{"formula": "Cs2Ba3Cu2Sb2S10", "sg": "C2/m", "xc": "r2SCAN+rVV10", "energy offset between the first and second valence bands [eV]": 0.16}
{"formula": "InTaF6", "sg": "R-3m", "xc": "r2SCAN meta-GGA", "energy offset between the first and second valence bands [eV]": 2.97}
{"formula": "orthorhombic Bi2SnS4", "sg": "No. 62", "xc": "r2SCAN+rVV10", "energy offset between the first and second valence bands [eV]": 0.00}
{"formula": "C13H6CrO5", "sg": "P-1", "xc": "r2SCAN+rVV10", "energy offset between the first and second valence bands [eV]": 0.00}
{"formula": "monoclinic Rb2Al2O(BO3)2", "sg": "No. 14", "xc": "r2SCAN meta-GGA", "energy offset between the first and second valence bands [eV]": 0.00}
{"formula": "tetragonal K2GaAlSe4", "sg": "No. 82", "xc": "r2SCAN+rVV10", "energy offset between the first and second valence bands [eV]": 0.54}
{"formula": "Mg9Si5", "sg": "R32", "xc": "r2SCAN meta-GGA", "energy offset between the first and second valence bands [eV]": 0.31}
{"formula": "orthorhombic CaYO(BO3)", "sg": "No. 62", "xc": "r2SCAN meta-GGA", "energy offset between the first and second valence bands [eV]": 0.00}
{"formula": "trigonal LaYO2(CN2)", "sg": "No. 156", "xc": "r2SCAN meta-GGA", "energy offset between the first and second valence bands [eV]": 0.00}
{"formula": "triclinic C15H19NO3S", "sg": "No. 2", "xc": "r2SCAN+rVV10", "energy offset between the first and second valence bands [eV]": 0.15}
{"formula": "Ac2ClF5", "sg": "Immm", "xc": "r2SCAN meta-GGA", "energy offset between the first and second valence bands [eV]": 0.23}
{"formula": "monoclinic Ba2Ag2ThSe5", "sg": "No. 12", "xc": "r2SCAN+rVV10", "energy offset between the first and second valence bands [eV]": 0.09}
{"formula": "KP3O8", "sg": "P-3", "xc": "r2SCAN meta-GGA", "energy offset between the first and second valence bands [eV]": 0.00}
{"formula": "hexagonal rubidium dibromoiodide", "sg": "No. 194", "xc": "r2SCAN+rVV10", "energy offset between the first and second valence bands [eV]": 0.00}
{"formula": "orthorhombic LaTaPt2Sn2", "sg": "No. 31", "xc": "r2SCAN meta-GGA", "energy offset between the first and second valence bands [eV]": 0.12}
{"formula": "SrGaO2Cl", "sg": "C2/m", "xc": "r2SCAN meta-GGA", "energy offset between the first and second valence bands [eV]": 0.00}
{"formula": "triclinic NSe2", "sg": "No. 1", "xc": "r2SCAN+rVV10", "energy offset between the first and second valence bands [eV]": 1.31}
{"formula": "orthorhombic NaLiCdF4", "sg": "No. 74", "xc": "r2SCAN meta-GGA", "energy offset between the first and second valence bands [eV]": 0.06}
{"formula": "triclinic C3BiH9", "sg": "No. 2", "xc": "r2SCAN+rVV10", "energy offset between the first and second valence bands [eV]": 0.17}
{"formula": "trigonal AgPd2S3", "sg": "No. 164", "xc": "r2SCAN meta-GGA", "energy offset between the first and second valence bands [eV]": 0.36}
{"formula": "orthorhombic CsY2Ag3S5", "sg": "No. 63", "xc": "r2SCAN meta-GGA", "energy offset between the first and second valence bands [eV]": 0.00}
{"formula": "fergusonite samarium niobate", "xc": "r2SCAN meta-GGA", "energy offset between the first and second valence bands [eV]": 0.10}
{"formula": "trigonal Cs3CaPb2Cl9", "sg": "No. 164", "xc": "r2SCAN+rVV10", "energy offset between the first and second valence bands [eV]": 1.30}
{"formula": "monoclinic CsGa2H3P2O10", "sg": "No. 14", "xc": "r2SCAN meta-GGA", "energy offset between the first and second valence bands [eV]": 0.00}
{"formula": "rhombohedral Na2MgSnBr6", "sg": "No. 146", "xc": "r2SCAN+rVV10", "energy offset between the first and second valence bands [eV]": 0.92}
{"formula": "monoclinic RbCo5S8", "sg": "No. 12", "xc": "r2SCAN meta-GGA", "energy offset between the first and second valence bands [eV]": 0.12}
{"formula": "hexagonal Dy3CuSiSe7", "sg": "No. 173", "xc": "r2SCAN meta-GGA", "energy offset between the first and second valence bands [eV]": 0.00}
{"formula": "monoclinic K2TlGaI4", "sg": "No. 10", "xc": "r2SCAN+rVV10", "energy offset between the first and second valence bands [eV]": 0.03}
{"formula": "triclinic HgAuF5", "sg": "No. 2", "xc": "r2SCAN+rVV10", "energy offset between the first and second valence bands [eV]": 0.49}
{"formula": "monoclinic Ba2ZnSbN", "sg": "No. 11", "xc": "r2SCAN+rVV10", "energy offset between the first and second valence bands [eV]": 0.50}
{"formula": "monoclinic Tl2YAcS4", "sg": "No. 10", "xc": "r2SCAN+rVV10", "energy offset between the first and second valence bands [eV]": 0.61}
{"formula": "tetragonal Mg2Cd3Se5", "sg": "No. 119", "xc": "r2SCAN+rVV10", "energy offset between the first and second valence bands [eV]": 0.00}